Simulation summary

Formula	Symmetry	System	Functional	Remark	E<sub>f</sub> [eV]
Mo<sub>2</sub>TiZrSi<sub>4</sub>	No. 25	neutral missing titanium atom (VTi), 32-atom cell, chemical potentials of the pure elements	DFT-r2SCAN	-	2.7
KB<sub>2</sub>TaO<sub>6</sub>	No. 31	neutral missing oxygen atom (VO) (site 3 of 4), 40-atom cell, chemical potentials of the pure elements	DFT-r2SCAN	-	6.0
NbSrO<sub>3</sub>	No. 167	neutral missing niobium atom (VNb), 40-atom cell, chemical potentials of the pure elements	MS-B86bl	doubtful: it includes the strain energy of another functional's geometry	1.1
ZnIr<sub>2</sub>Zr	No. 225	neutral zinc antisite on the iridium site (ZnIr), 32-atom cell, chemical potentials of the pure elements	DFT (LDA)	doubtful: it includes the strain energy of another functional's geometry	1.1
HgCu<sub>2</sub>GeSe<sub>2</sub>Te<sub>2</sub>	No. 42	neutral missing germanium atom (VGe), 32-atom cell, chemical potentials of the pure elements	MACE-MPA-0 (machine-learned potential)	-	1.5
Ta2Mo2S7Te	P3m1	neutral Mo vacancy (site 1 of 2), 36-atom cell, from the pure elements	rev-vdW-DF2	-	6.1
Zn<sub>2</sub>Hg<sub>2</sub>MgTe<sub>5</sub>	No. 8	neutral missing zinc atom (VZn) (site 2 of 2), 30-atom cell, chemical potentials of the pure elements	DFT-HSE06	doubtful: it includes the strain energy of another functional's geometry	3.0
KC<sub>2</sub>N<sub>2</sub>I	No. 12	neutral missing nitrogen atom (VN), 24-atom cell, chemical potentials of the pure elements	DFT-HSE06	doubtful: it includes the strain energy of another functional's geometry	4.4
Ge6STe5	Pm	neutral Te vacancy (site 4 of 5), 24-atom cell, from the pure elements	vdW-DF-cx	doubtful: it includes the strain energy of another functional's geometry	1.8
Ga<sub>4</sub>Au<sub>7</sub>Y<sub>3</sub>	No. 2	neutral missing gold atom (VAu) (next to 6 Au, 2 Ga and 4 Y), 28-atom cell, chemical potentials of the pure elements	DFT-PBEsol	doubtful: a label or description may not fit the structure that was computed	0.9
IrPt3Ge4	Pm	neutral Ir vacancy, 32-atom cell, from the pure elements	MACE-MPA-0 (machine-learned potential)	-	0.9
Tl<sub>2</sub>LaP<sub>2</sub>S<sub>7</sub>	No. 12	neutral copper interstitial defect (Cu<sub>i</sub>), 24-atom cell, chemical potentials of the pure elements	PET-OMat-S (machine-learned potential)	-	0.5
Ga<sub>6</sub>As<sub>5</sub>Sb	No. 156	neutral missing arsenic atom (VAs) (site 5 of 5), 36-atom cell, chemical potentials of the pure elements	TPSS	doubtful: it includes the strain energy of another functional's geometry	2.6
SnZrScC	No. 187	neutral interstitial tin (Sn<sub>i</sub>), 32-atom cell, chemical potentials of the pure elements	DFT-r2SCAN	-	4.1
NbVMo2	Fm-3m	neutral V-on-Nb antisite, 32-atom cell, from the pure elements	r2SCAN+SOC	-	0.0
TaTi<sub>2</sub>C<sub>2</sub>N	No. 164	neutral missing tantalum atom (VTa), 24-atom cell, chemical potentials of the pure elements	OFR2	doubtful: it includes the strain energy of another functional's geometry	5.4
VMo<sub>3</sub>Te<sub>8</sub>	No. 44	neutral missing molybdenum atom (Va<sub>Mo</sub>) (site 2 of 2), 24-atom cell, chemical potentials of the pure elements	r2SCAN+rVV10	doubtful: it includes the strain energy of another functional's geometry	2.5
AgPd	No. 187	neutral silver antisite on the palladium site (AgPd), 36-atom supercell, Pd-rich conditions	DFT-PBEsol	-	0.1
Sc<sub>2</sub>SbTe	No. 166	neutral missing antimony atom (VSb), 28-atom cell, chemical potentials of the pure elements	DFT-r2SCAN	-	3.6
Rb<sub>2</sub>Se<sub>5</sub>	No. 12	neutral missing rubidium atom (VRb), 28-atom supercell, Se-rich conditions	DFT-HSE06	doubtful: it includes the strain energy of another functional's geometry	0.8
Sr2CrTaO6	I4/m	neutral O vacancy (4-fold site), 30-atom cell, from the pure elements	DFT-HSE06	not the ground state; doubtful: it includes the strain energy of another functional's geometry	5.8
SnPt3Se8	P-3m1	neutral Pt vacancy (site 2 of 2), 36-atom cell, from the pure elements	r2SCAN+D3(BJ)	-	3.5
InGaAl4Sb6	Pm	neutral Ga vacancy, 48-atom cell, from the pure elements	DFT (LDA)	doubtful: it includes the strain energy of another functional's geometry	2.4
Pb2SeTe	C2/m	neutral Se vacancy (site 1 of 2), 36-atom cell, from the pure elements	PET-OMat-S (machine-learned potential)	-	2.1
SnInPd<sub>4</sub>Ca<sub>2</sub>	No. 164	neutral missing tin atom (VSn), 32-atom cell, chemical potentials of the pure elements	DFT-HSE06	doubtful: it includes the strain energy of another functional's geometry	2.6
Pb<sub>4</sub>F<sub>7</sub>I	No. 63	neutral iodine antisite on the lead site (IPb) (8-fold site), 24-atom cell, chemical potentials of the pure elements	DFT-PBEsol	doubtful: the cell's symmetry or starting geometry may have kept it from a lower structure	5.6
Au<sub>2</sub>CaBaSb<sub>2</sub>	No. 164	neutral missing gold atom (VAu), 24-atom cell, chemical potentials of the pure elements	PET-MAD-S 1.6 (machine-learned potential)	-	0.9
MoW<sub>2</sub>Ta	No. 71	neutral missing tantalum atom (VTa), 36-atom cell, chemical potentials of the pure elements	DFT-PBEsol	-	4.7
ZrScLa<sub>2</sub>As<sub>4</sub>	No. 10	neutral lanthanum antisite on the scandium site (LaSc), 32-atom cell, chemical potentials of the pure elements	DFT-r2SCAN	-	0.1
Sn<sub>3</sub>AgAu<sub>4</sub>Sr<sub>2</sub>	No. 115	neutral strontium antisite on the tin site (SrSn) (5-fold site), 30-atom cell, chemical potentials of the pure elements	DFT-PBEsol	-	0.7
RhCaN	No. 131	neutral carbon interstitial defect (C<sub>i</sub>), 24-atom cell, chemical potentials of the pure elements	DFT-r2SCAN	-	1.7
Ti5Mo	P-1	neutral Mo vacancy, 36-atom cell, Mo-rich	DFT-PBEsol	-	2.4